Computed values

TASK predicts that O-deficient site (V_O) with added F close to the a-ZrO2/a-Al2O3 interface (d_int = 0.1 Å (in a-Al2O3, from interface #1)) (remark: one site in one model; shallow levels aren't counted; the defect moves or rebonds away from this site; includes a wider rearrangement of the stack) has a stable charge with the Fermi level at the VBM of amorphous ZrO2 of 2 e and a stable charge with the Fermi level at the CBM of amorphous ZrO2 of -1 e.